{"formula": "polar o-phase (Pca21) HfO2 containing uncompensated O vacancies at a site concentration of 1.56%", "case": "clamped to the polar phase's (001) plane at +2% biaxial strain, in its own lowest orientation, Hf32O63 cell", "xc": "DFT (r2SCAN)", "remark": "not checked against measurements", "energy relative to the polar Pca21 film [meV per formula unit]": -11.4}
{"formula": "amorphous InGaZnO4 with 6.9 OH per 100 Å² of surface", "case": "HfCl4 adsorbed on a full inhibitor layer of aniline (bound by aniline + OH* → C6H6N* + H2O; 4.3 per nm²), less one molecule per cell,, 1.16 nm² cell", "xc": "transition-state theory on HSE06-D3(BJ)//r²SCAN+rVV10", "remark": "not checked against measurements; one patch of a glass that a learned potential made; the slab has a lower form; with estimated vibrations", "Arrhenius activation energy of molecular desorption (250 °C) [eV]": 1.38, "log10 of the rate constant of molecular desorption in s⁻¹ (150 °C)": 2.6, "log10 of the rate constant of molecular desorption in s⁻¹ (250 °C)": 5.7, "log10 of the rate constant of molecular desorption in s⁻¹ (350 °C)": 7.9}
{"formula": "formation of [TaCl(OH)4(H2O)] and H2O from [TaO(OH)3(H2O)2], Cl⁻ and H⁺ in aqueous solution", "xc": "DLPNO-CCSD(T)/CBS//B3LYP-D4 plus ωB97M-V/SMD solvation with no outer waters and a literature proton hydration energy", "remark": "not checked against measurements, and ωB97M-V/SMD's mean absolute error on binding constants is 8.1 log units", "log10 of the equilibrium constant at 25 °C": 6.0}
{"formula": "C", "sg": "Fd-3m", "case": "interstitial H, charge 0, spin 1/2, about D3d symmetry, nucleus: C with 4 C at 1.52 to 1.54 Å, 3.68 Å from the atom with the most spin, mean of 6 alike", "xc": "hybrid DFT (HSE06)", "isotropic ¹³C hyperfine coupling a [MHz]": 8.44, "axial ¹³C hyperfine coupling b (A∥ = a + 2b) [MHz]": 0.84, "net spin on the atom (in its Voronoi cell) [electrons]": 0.007, "net s spin on the atom (in its PAW sphere) [electrons]": 0.001, "net p spin on the atom (in its PAW sphere) [electrons]": 0.003}
{"formula": "reaction Ru(C6H6)(chd)* + O* → Ru(cyclo[CCHCHCHCHCH])(chd)* + OH* on Ru(10-15)", "case": "chd: 1,3-cyclohexadiene", "xc": "optB88-vdW//rev-vdW-DF2", "remark": "this method puts whole depositions too far uphill", "reaction energy (each species adsorbed separately) [eV]": -1.58}
{"formula": "near-interface sulfur vacancy in the hBN/monolayer MoS2 heterostructure", "case": "1.5 Å into the monolayer MoS2 from interface 1, total charge 0, reaction: the S vacancy + H2 → 2 H on its cations", "xc": "HISS + transition-state theory with a kT/h prefactor", "remark": "one path at one site in one model; may include a change elsewhere in the stack; a lower spin state wasn't relaxed; not checked against measurements", "log10 of the zero-point-corrected reverse rate per second (at 125 °C)": 1.4, "log10 of the zero-point-corrected reverse rate per second (at 400 °C)": 6.3}
{"formula": "gas-phase dissociative electron attachment e⁻ + SiMe2(OiPr) → SiMe2 + OiPr⁻", "xc": "r²SCAN-D4//ωB97X-D3(BJ)", "remark": "not checked against measurements", "thermochemical threshold energy at 0 K [eV]": 2.26}
{"formula": "La2Ni2Zn", "sg": "Immm, #71", "case": "r2SCAN structure, axes a < b < c", "xc": "DFT (PBEsol)", "ballistic conductance per area (across the (111) plane) [×10¹⁵ S/m²]": 0.520}
{"formula": "Σ7 (41-50) twin boundary in WC-type TaN", "xc": "DFT (r2SCAN)", "remark": "not checked against measurements; a lower structure may exist", "work of separation to the crystal's plain, relaxed faces [J/m²]": 4.24}
{"formula": "ALD surface step BH3* + F* → BH2* + HF* on Mo(110) with 7.1 nm⁻² of preadsorbed F", "case": "1.12 nm² cell", "xc": "harmonic transition-state theory on r²SCAN+rVV10//rev-vdW-DF2", "remark": "the same calculation in rev-vdW-DF2 missed its lab check on clean surfaces' barriers; the layer rearranges into a higher form than its reference, and a lower one may exist; an adsorbed state may be short-lived", "log10 of the backward rate constant in s⁻¹ (300 °C, per site at unit coverages)": 8.6}
{"formula": "FSG dielectric (SiOF) with [F] = 7 at.% (Si36F8O68)", "case": "one HCl molecule, at one cell's bottleneck, in a ring of 11 Si and 11 O atoms, centred 2.2 Å from the nearest atom of the undisturbed glass, closest contact H to F 2.31 Å", "xc": "transition-state theory on r²SCAN+rVV10", "remark": "not checked against measurements; the glass is a bond-switching model; may hold only below about 10^5 Pa; uncertain by an order of magnitude or more; a real film may be far more permeable", "log10 of the permeability in mol/(m s Pa) (that cell's, dilute gas, 25 °C)": -25.9}
{"formula": "diamond cubic Si", "sg": "Fd-3m", "case": "In on Si's site next to Zn on Si's site, charge -1, atom: Zn with 3 Si at 2.32 Å and 1 In at 2.85 Å, part of the defect", "xc": "PBEsol ΔSCF on r²SCAN geometries", "remark": "such values missed their lab check, which had only other elements; one k-point can split like atoms by about 0.3 eV; less sure, as charge may have moved towards the hole", "core-level Zn 2p binding-energy shift (relative to Zn on Si's site at charge -2) [eV]": 0.87}